DFT results

6-atom copper nucleus on the clean MgO(100) surface, lowest-lying isomer found, unreacted with the support; HSE06+D3(BJ)//r2SCAN+rVV10 (remark: the same calculation in r2SCAN+rVV10 missed its lab check); binding energy per atom against isolated adatoms (positive if bound) 1.19 eV; binding energy per atom against free atoms (positive if bound) 2.30 eV; energy to split into adsorbed clusters of 4 and 2 atoms 1.96 eV